Computed values

- AlLiNi3O5 [Cm]: r2SCAN meta-GGA net magnetic moment 0.00 μB/atom
- RaHfO3 [Pm-3m]: r2SCAN meta-GGA net magnetic moment 0.00 μB/atom
- Co5Pt [P-62m]: DFT (PBE) net magnetic moment 1.47 μB/atom
- Nb3Si [Pnma]: r2SCAN meta-GGA net magnetic moment 0.00 μB/atom
- Na6Pt3H10 [Fmmm]: r2SCAN meta-GGA net magnetic moment 0.00 μB/atom
- BPtTe3 [R-3]: r2SCAN+rVV10 net magnetic moment 0.00 μB/atom
- As3NaZn4 [R-3m]: DFT (PBE) net magnetic moment 0.00 μB/atom
- F6Li2Ni [P42/mnm]: r2SCAN+rVV10 net magnetic moment 0.00 μB/atom
- Ag2GeHgSe4 [Pmn21]: r2SCAN+rVV10 net magnetic moment 0.00 μB/atom
- C5Re2W4 [R-3m]: r2SCAN meta-GGA net magnetic moment 0.00 μB/atom
- B2Mg2MnRh5 [P4/mbm]: r2SCAN meta-GGA net magnetic moment 0.00 μB/atom
- Na4S4Ti [P-421c]: r2SCAN+rVV10 net magnetic moment 0.00 μB/atom